{"compound": "SrBr3", "space_group": "P-1", "method": "GW (G0W0 from r²SCAN)", "calculated minimum vertical band gap [eV]": 3.812}
{"compound": "SnO", "space_group": "P213", "method": "PBEsol", "calculated minimum vertical band gap [eV]": 2.002, "lab value": "SnO (P4/nmm): smallest direct gap 2.27 eV"}
{"compound": "Cl", "space_group": "Cmce", "system": "at 8 GPa", "method": "HISS", "calculated minimum vertical band gap [eV]": 4.982}
{"compound": "NaBiSe2", "space_group": "R-3m", "method": "HSE06", "calculated minimum vertical band gap [eV]": 1.891}
{"compound": "SrAl2Te4", "space_group": "I422, No. 97", "system": "under biaxial strain of -0.75% in the (001) plane", "method": "ωB97X", "calculated minimum vertical band gap [eV]": 6.598}
{"compound": "Cd2Be3S3Se2", "space_group": "Imm2, No. 44", "method": "GW (G0W0 from r²SCAN)", "remark": "doubtful: differences from other cells or methods may come from unequal k-meshes, smearings or other settings", "calculated minimum vertical band gap [eV]": 3.018}
{"compound": "Cs2KSc3Te6", "space_group": "C2/m, No. 12", "method": "TASK", "calculated minimum vertical band gap [eV]": 2.124}
{"compound": "YAuOS", "space_group": "Cmme, No. 67", "method": "TASK", "calculated minimum vertical band gap [eV]": 1.284}